Calculated properties

compound, theory, formation energy [eV per atom]
half-Heusler MnPtSn, r2SCAN, -0.55